At the HISS level, Cu substituting for Si near the interface between SiO2 and Si(001) (z = 3.6 Å into Si, with z = 0 at interface 1) (remark: one site in one model) shows an ε(+1/0) − E_VBM, Si of 0.02 eV, an ε(0/-1) − E_VBM, Si of 0.50 eV and an ε(-1/-2) − E_VBM, Si of 1.36 eV.